- Al8Pt6Si [R-3]: MACE-MPA-0 (machine-learned potential) elastic modulus C44 78.53 GPa, νH 0.316, longitudinal wave velocity of the polycrystalline aggregate 5.094 km s⁻¹, transverse sound velocity vt of the polycrystalline aggregate 2.642 km s⁻¹, elastic-constant Debye temperature TD 349.4 K